Within r²SCAN, diffusion of the pair of substitutional S and a vacancy on Al sites along the (211) twin boundary in θ-CuAl2 (remark: not checked against measurements) is found to have an energy change on moving the defect from bulk CuAl₂ to the boundary (negative if energetically favourable) of -0.58 eV.